formula	space group	case	method	volume [Å³/atom]
PtNiGeSi	P21/m, no. 11	-1.5% [010] uniaxial strain	r2SCAN	14.2
zinc blende Si0.5Ge0.5	-	(110) plane strained biaxially by -0.8%	WC	21.2